## amorphous Si2N2O with 1.7 × 10¹⁴ NH2/cm², 3.4 × 10¹⁴ OH/cm² and 3.4 × 10¹⁴ NH/cm², etch step (*NH)2(*O)Si(OH) + HF(g) → (*NH)(*O)SiF(OH) + *NH2 (HF breaking the Si-N back bond), central Si with r(Si–O) = 1.62, 1.66 Å and r(Si–N) = 1.70, 1.73 Å before reaction, scissile bond 1.73 Å, A_cell = 1.18 nm²
r2SCAN+rVV10 results
remark: not checked against measurements; its edge-sharing tetrahedra may be unusually reactive; one patch of a glass that a learned potential made; one site of one small amorphous model; the surface is metastable, as it has a lower form
reaction energy from separated reactants to product: -1.09 eV